{"compound": "SiO2(101) surface in the α-cristobalite phase with a silanol number of 4.9 OH/nm² (single silanols)", "system": "etch step (*CH2)(*O)2SiF + HF(g) + HF(g) → (*CH2)(*O)SiF2 + *OH + HF(g) (HF breaking the Si-O back bond, with a second HF as the proton's relay; CH2 in place of one of the site's O neighbours), 1.63 nm² cell", "method": "r2SCAN+rVV10", "energy of the highest occupied state of the initial slab, referenced to vacuum [eV]": -8.19, "lowest unoccupied orbital energy of the initial slab on the absolute vacuum scale [eV]": -1.49, "change Δp in the outward component of the cell's electric dipole moment from the starting surface to the activated complex [e Å]": -0.03}
{"compound": "(2×1)-reconstructed Si(100) with OH/H-capped dimers (one of each per dimer), every OH on the same side of the row", "system": "1.18 nm² cell", "method": "HSE06//r2SCAN+rVV10", "highest occupied state of the slab relative to the vacuum level [eV]": -5.19, "E_LUMO − E_vac of the slab [eV]": -3.41}
{"compound": "β-Si3N4(0001) with 6.0 NH2 and 6.0 NH per nm²", "system": "reaction N-SiH2Cl* + NH2 → N-SiHCl* + NH3 (hydrogen abstraction by a radical; following N-H* + SiH2Cl2 → N-SiH2Cl* + HCl; the grafted Si is bonded to one NH of the surface), 1.50 nm² cell", "method": "r2SCAN+rVV10", "energy of the slab's highest occupied state with respect to vacuum prior to reaction [eV]": -4.70, "position of the initial slab's lowest empty electronic state relative to E_vac [eV]": -0.74, "change in outward electric dipole moment per cell on forming the activated complex from the unreacted surface [e Å]": 0.18}